Computed values

Q: What does DFT-r2SCAN give for the 119Sn Mössbauer effect in Ca2FeSn2 [C2/m]?
A: The average Mössbauer isomer shift (IS) referenced to CaSnO3 or SnO2 is 1.87 mm/s.